Q: What does LAK on r2SCAN geometries give for an H atom (neighbours Ga at 1.57 Å (which has 3 O), Zn at 2.08 Å (4 O); nearest O at 2.43 and 2.77 Å) at an O vacancy holding one H (charge -1; as H on metal; the missing O was bonded to 2 In, 1 Ga and 1 Zn; nearest metals Zn at 2.1 Å, Ga at 2.2 Å, In at 2.6 Å, Ga at 3.2 Å and In at 3.2 Å) in underdense amorphous InGaZnO4 of density 4.75 g/cm³ (remark: such values missed their lab check, which had only other elements; a learned potential made the glass; it may ionize in a larger cell; metals trap two of the electrons, and in HSE06 such forms are almost never as stable as charge +1; includes a lasting rearrangement of the glass)?
A: The nuclear quadrupole coupling constant C_Q of ²H is 0.085 MHz and the η_Q is 0.10.